Calculated properties

Nb6Mo2CoNi3Cu4 in No. 42 / HSE06 (remark: doubtful: it includes the strain energy of another functional's geometry) / energy relative to the composition-weighted average of Nb3MoCo2Cu2 and Nb3MoNi2Cu2 in their P4mm forms -58.58 meV atom⁻¹